Simulation summary

Within r2SCAN+rVV10, La6GeAs3S2 [C2/m] is found to have a plasma frequency of 2.60 eV, a rms Fermi velocity of 5.62 ×10⁵ m/s, a resistivity times mean free path of 42.7 ×10⁻¹⁶ Ω m², a lowest plasma frequency of 2.30 eV, a highest plasma frequency of 2.82 eV and a resistivity times mean free path along best axis of 36.6 ×10⁻¹⁶ Ω m².

MgIn5Ga2 [I4/mmm] was studied in r2SCAN, where its plasma frequency equals 8.84 eV, its rms Fermi velocity equals 12.6 ×10⁵ m/s, its resistivity times mean free path equals 8.35 ×10⁻¹⁶ Ω m², its lowest plasma frequency equals 8.56 eV, its highest plasma frequency equals 9.38 eV and its resistivity times mean free path along best axis equals 7.39 ×10⁻¹⁶ Ω m².

Within r2SCAN, C15 EuPd2 is found to have a plasma frequency of 2.61 eV, a rms Fermi velocity of 3.07 ×10⁵ m/s, a resistivity times mean free path of 27.3 ×10⁻¹⁶ Ω m² and a spin polarisation of current of 26 %.

Hf3VS8 [C2/m] was studied in r2SCAN+rVV10, where its plasma frequency equals 0.36 eV, its rms Fermi velocity equals 1.49 ×10⁵ m/s, its resistivity times mean free path equals 669 ×10⁻¹⁶ Ω m², its lowest plasma frequency equals 0.12 eV, its highest plasma frequency equals 0.45 eV and its resistivity times mean free path along best axis equals 462 ×10⁻¹⁶ Ω m².

Within r2SCAN, Ru2ZrAl [P4/mmm] is found to have a plasma frequency of 5.23 eV, a rms Fermi velocity of 5.67 ×10⁵ m/s, a resistivity times mean free path of 11.0 ×10⁻¹⁶ Ω m², a lowest plasma frequency of 4.72 eV, a highest plasma frequency of 6.11 eV and a resistivity times mean free path along best axis of 8.66 ×10⁻¹⁶ Ω m².

Within r2SCAN, Zr6AgBi [Fmmm] is found to have a plasma frequency of 3.08 eV, a rms Fermi velocity of 2.91 ×10⁵ m/s, a resistivity times mean free path of 16.0 ×10⁻¹⁶ Ω m², a lowest plasma frequency of 2.16 eV, a highest plasma frequency of 3.99 eV and a resistivity times mean free path along best axis of 9.88 ×10⁻¹⁶ Ω m².

Ti2Rh2Sn [P4/mbm] was studied in r2SCAN, where its plasma frequency equals 2.59 eV, its rms Fermi velocity equals 4.25 ×10⁵ m/s, its resistivity times mean free path equals 33.4 ×10⁻¹⁶ Ω m², its lowest plasma frequency equals 2.36 eV, its highest plasma frequency equals 3.00 eV and its resistivity times mean free path along best axis equals 26.3 ×10⁻¹⁶ Ω m².

Within r2SCAN, Zr2Nb4C3As3 [C2/c] is found to have a plasma frequency of 3.05 eV, a rms Fermi velocity of 4.73 ×10⁵ m/s, a resistivity times mean free path of 26.2 ×10⁻¹⁶ Ω m², a lowest plasma frequency of 2.82 eV, a highest plasma frequency of 3.16 eV and a resistivity times mean free path along best axis of 24.2 ×10⁻¹⁶ Ω m².